Calculated properties

Calculations on Na3TaS4 (space group P-421c) with r²SCANh yield a theoretical smallest direct band-gap energy E<sub>g</sub>,dir of 3.19 eV and a density ρ of 3.40 g/cm3.